Q: What does DFT (PBEsol) give for B4As3P [P-43m]?
A: The bulk modulus K is 149 GPa.